According to rev-vdW-DF2, the reaction Ru(PhEt)(chd)* + O* → Ru(cyclo[CH2CHCHCHCHCH])(PhEt)* + OH* on Ru(0001) precovered with 5.0 O per nm² (1.59 nm² cell, PhEt: ethylbenzene, chd: 1,3-cyclohexadiene) has a length of the breaking C-H bond in the transition state of 1.59 Å, a H-O separation at the saddle point for the nascent bond of 1.12 Å, a ν‡ (magnitude of the imaginary frequency, fixed slab) of 980 1/cm, a net adsorbate charge at the transition state from Bader analysis of -0.40 e and an E_ZPE(TS) − E_ZPE(IS) of -0.19 eV.

According to rev-vdW-DF2, the reaction Ti(N(CH3)2)4* → Ti(CH3NCH2)(N(CH3)2)3* + H* on Al-terminated Al3Ti(110) (remark: the barrier may be too low, as DFT didn't follow the whole path) has a length of the breaking C-H bond in the transition state of 1.70 Å, a ν‡ (magnitude of the imaginary frequency, fixed slab) of 1052 1/cm, a net adsorbate charge at the transition state from Bader analysis of -1.29 e and an E_ZPE(TS) − E_ZPE(IS) of -0.22 eV.

At the rev-vdW-DF2 level, the transfer of one hydrogen atom from a ligand of adsorbed Ir(acac)3 onto the Ir(211) surface to leave adsorbed Ir(CH₃C(O)CC(CH₃)O)(acac)2 (acac: acetylacetonate) shows a length of the breaking C-H bond in the transition state of 1.43 Å, a ν‡ (magnitude of the imaginary frequency, fixed slab) of 688 1/cm, a net adsorbate charge at the transition state from Bader analysis of -0.49 e and an E_ZPE(TS) − E_ZPE(IS) of -0.20 eV.

At the rev-vdW-DF2 level, the reaction cyclo[CCHCHCHCHCH]* + O* → cyclo[CCCHCHCHCH]* + OH* on Mo(321) shows a length of the breaking C-H bond in the transition state of 1.59 Å, a H-O separation at the saddle point for the nascent bond of 1.27 Å, a ν‡ (magnitude of the imaginary frequency, fixed slab) of 1530 1/cm, a net adsorbate charge at the transition state from Bader analysis of -2.27 e and an E_ZPE(TS) − E_ZPE(IS) of -0.12 eV.

At the rev-vdW-DF2 level, the reaction Rh(CH2CHCHCH2)* + O* → Rh(CH2CHCCH2)* + OH* on Rh(111) shows a length of the breaking C-H bond in the transition state of 1.42 Å, a H-O separation at the saddle point for the nascent bond of 1.24 Å, a ν‡ (magnitude of the imaginary frequency, fixed slab) of 1541 1/cm, a net adsorbate charge at the transition state from Bader analysis of -0.68 e and an E_ZPE(TS) − E_ZPE(IS) of -0.23 eV.